Q: What does the Bethe-Salpeter equation (on r2SCAN's bands, from G0W0's gap) give for Mg2Zn2Nb2O9 (P-3c1) (gap: G0W0)?
A: The calculated photon energy of the first bright exciton (counted from G0W0's gap) is 4.57 eV.